Simulation summary

## a free-standing (100) film of 6 cation layers cut from polar orthorhombic (Pca21) Hf0.5Zr0.5O2, polar axis c, Hf and Zr in alternate planes, 1×2 cell, bare, doped with 1 Mg for Hf and 1 O vacancy per 51 Å² cell, dopants in the outermost cation layer at the face with the lower vacuum level before doping
r2SCAN on r2SCAN+rVV10 geometries results
remark: the same calculation in r2SCAN+rVV10 missed its lab check; the doped film is only metastable with the dopants in the middle; includes a rearrangement of a face with the dopants in the middle
magnesium segregation energy relative to the mid-slab position, negative values favorable: -1.246 eV per Mg

## (100)-oriented freestanding β-Ga₂O₃ (C2/m) film 6 cation layers thick, indexed on a 12.2 × 3.0 × 5.8 Å cell, 2×1 cell, bare, doped with 1 Mg for Ga and 1 interstitial H per 35 Å² cell, dopants in the outermost cation layer
r2SCAN on r2SCAN+rVV10 geometries results
remark: the same calculation in r2SCAN+rVV10 missed its lab check
magnesium segregation energy relative to the mid-slab position, negative values favorable: -0.407 eV per Mg